Computed values

crystal	system	functional	remark	transition level above valence band of Si0.75Ge0.25 (+2/+1) [eV]	transition level above valence band of Si0.75Ge0.25 (+2/0) [eV]	transition level above valence band of Si0.75Ge0.25 (+1/0) [eV]
O vacancy near the interface of SiO₂ on Si₀.₇₅Ge₀.₂₅(001) at the in-plane lattice constant of Si	0.7 Å from interface 2 in a-SiO₂, coordinated by 2 Si	DFT-r2SCAN	one site in one model; one charge is only metastable; the same calculation in HSE06 missed its lab check	-0.45	-1.23	-2.01